{"formula": "VW₄O₁₂", "sg": "No. 139", "case": "neutral B at an interstitial site (Bᵢ), 34 atoms/cell", "xc": "r2SCAN+D3(BJ)", "density of electronic states g(E) within roughly 0.4 eV on either side of the Fermi level [states/eV per atom]": 0.276, "spin polarization near the Fermi level [%]": 26.82, "total spin moment ms of the cell [Bohr magnetons]": 5.767, "largest local magnetic moment (spin contribution) [Bohr magnetons]": 2.371}
{"formula": "ScHf₂NiCu₂Al₃", "sg": "No. 38", "case": "neutral Al-on-Ni antisite (Al_Ni), 36 atoms/cell", "xc": "DFT-r2SCAN", "density of electronic states g(E) within roughly 0.4 eV on either side of the Fermi level [states/eV per atom]": 0.500}
{"formula": "PdCu4", "sg": "C2/m", "case": "Au substituting for Pd, 1 in 6", "xc": "DFT-r2SCAN", "density of electronic states g(E) within roughly 0.4 eV on either side of the Fermi level [states/eV per atom]": 0.301}
{"formula": "CaPtGeSi₂", "sg": "No. 107", "case": "(100) slab, film thickness 8.5 Å", "xc": "r2SCAN+SOC", "γ_surf [J/m²]": 0.92}